First-principles data

Task: estimate the rigid-ion Morse (force field) result for MgZnO2 in P-4m2 (+5.4% shear strain between [110] and [001]).
Answer: lowest Γ-point phonon frequency excluding acoustic modes (imaginary reported as negative) 125.8 cm-1